Simulation summary

* Li2Y3CoC3(001) [P42/mmc, No. 131]: PET-MAD, on structures that it relaxed and DFT didn't (remark: on (001), next to C, Li and Y) dissociative adsorption barrier of gas-phase N2 (MLIP, on MLIP-relaxed structures) 0.47 eV, MLIP energy of adjacent coadsorbed N2 fragments (MLIP-relaxed structures) -1.30 eV
* YRu4Ge2(211) [P42/mnm, No. 136]: PET-MAD, on structures that it relaxed and DFT didn't (remark: on (211), next to Ru and Y) dissociative adsorption barrier of gas-phase N2 (MLIP, on MLIP-relaxed structures) 0.13 eV, ΔE‡(N2* dissociation, MLIP//MLIP) 1.21 eV, transition-state energy for N2 dissociation (MLIP energies and geometries) 0.13 eV, MLIP energy of adjacent coadsorbed N2 fragments (MLIP-relaxed structures) -1.84 eV